{"compound": "BaAl(BO3)F2", "space_group": "P-62c", "system": "La on Ba's site, in the growth that favours it most", "method": "r²SCAN with HSE06 band edges", "remark": "further charges may be stable", "E_form at the VBM (q = +1) [eV]": -3.99, "E_form at the VBM (q = 0) [eV]": 3.21, "E_form at the VBM (q = -1) [eV]": 10.28, "E_form at the VBM (q = -2) [eV]": 18.16, "E_form at the VBM (q = -3) [eV]": 25.98}
{"compound": "La₄N₂Se₃", "space_group": "C2/c, no. 15", "system": "point defect Seᵢ, in the growth environment that most promotes this defect", "method": "r²SCAN+rVV10 with HSE06 band edges", "E_form at the VBM (q = +2) [eV]": 1.60}
{"compound": "Sr6SnO8", "space_group": "Fm-3m", "system": "interstitial O, in the growth that favours it most", "method": "r²SCAN with HSE06 band edges", "E_form at the VBM (q = +2) [eV]": 0.83, "E_form at the VBM (q = +1) [eV]": 0.42}
{"compound": "Li3NbO4", "space_group": "P2/c", "system": "Cl on O's site, site 4g at 0.26 0.14 0.02, in the growth that favours it most", "method": "r²SCAN with HSE06 band edges", "remark": "further charges may be stable", "E_form at the VBM (q = +1) [eV]": -2.13}
{"compound": "orthorhombic CaBi₂Ta₂O₉", "system": "point defect Pb_Bi, in the growth environment that most promotes this defect", "method": "r²SCAN with HSE06 band edges", "E_form at the VBM (q = +1) [eV]": -0.30}
{"compound": "Al2Ge2O7", "space_group": "C2/c", "system": "Al on Ge's site, in the growth that favours it most", "method": "r²SCAN with HSE06 band edges", "E_form at the VBM (q = 0) [eV]": 2.13, "E_form at the VBM (q = -1) [eV]": 3.74}
{"compound": "orthorhombic perovskite LaScO₃", "system": "point defect Scᵢ, in the growth environment that most promotes this defect", "method": "r²SCAN with HSE06 band edges", "E_form at the VBM (q = +1) [eV]": 0.80}
{"compound": "Ba₂HfO₄", "space_group": "I4/mmm, no. 139", "system": "point defect Al_Hf, in the growth environment that most promotes this defect", "method": "r²SCAN with HSE06 band edges", "remark": "further charges may be stable", "E_form at the VBM (q = 0) [eV]": 1.41, "E_form at the VBM (q = -1) [eV]": 2.46}